Calculated properties

Calculations on the gas-phase dissociative ionization e⁻ + SnH3(NEt2) → SnH2(NEt2)⁺ + H + 2 e⁻ with B2GP-PLYP-D3(BJ)//ωB97X-D3(BJ) (remark: not checked against measurements) yield a thermochemical threshold energy at 0 K of 9.32 eV.
With ωB97M-V//ωB97X-D3(BJ), we obtain for electron ionization of gaseous IrF2(NH2) with neutral loss of IrF2 to leave NH2⁺ and 2 free electrons (remark: not checked against measurements) a thermochemical threshold energy at 0 K of 13.56 eV.
Calculations on dissociative electron capture by gaseous CrCl4 to give CrCl3⁻ and atomic chlorine with B2GP-PLYP-D3(BJ)//ωB97X-D3(BJ) (remark: not checked against measurements) yield a thermochemical threshold energy at 0 K of -0.95 eV.
With PBE0-D3(BJ)//ωB97X-D3(BJ), we obtain for the reaction MoO2F(g) + e⁻ → MoOF(g) + O⁻(g) (remark: not checked against measurements) a thermochemical threshold energy at 0 K of 4.68 eV.